compound  case  theory  remark  hydrogen binding energy at εF = ε_VBM(Si), taking interstitial H at a depth of 7.1 Å in Si as the reference (positive when binding is favourable) [eV]  BE vs. interstitial H at depth 7.1 Å in Si (EF at Si midgap, positive = bound) [eV]  energy released on capture of an interstitial H atom from 7.1 Å inside the Si (EC − EF = 0 in Si) [eV]
(001) silicon with a SiO₂ overlayer  Si dangling bond (backed by three Si, a model of the Pb1 centre) with added H near the interface, 0.7 Å into the Si from interface 2  DFT-HSE06  one site in one model; a lower structure may be missing; this method missed its lab check  2.08  2.64  2.36